Computed values

| crystal | system | functional | remark | result |
|---|---|---|---|---|
| siloxane-bridged (0001) surface of α-quartz SiO2, initially bare, after substitution of 2 F for each of 7.0 O atoms per nm² | 1.44 nm^2 surface supercell | r2SCAN+rVV10 | a rebuilt layer, which a real surface needn't reach; from a provisional projection | average Si-O back-bond ICOHP before surface modification (bonds that stay intact, surface Si that receives 2 added F) -9.26 eV; final-state average ICOHP of the unbroken back bonds to O of surface Si atoms having 2 added F neighbors -9.27 eV |
| amorphous InGaZnO4 with 7.7 HCl nm⁻² adsorbed on the clean surface | 1.16 nm^2 surface supercell | r2SCAN+rVV10 | a rebuilt layer, which a real surface needn't reach; from a provisional projection; one patch of a glass that a learned potential made | average Ga-O back-bond ICOHP before surface modification (bonds that stay intact, surface Ga that receives 1 added Cl) -6.00 eV; final-state average ICOHP of the unbroken back bonds to O of surface Ga atoms having 1 added Cl neighbors -5.41 eV |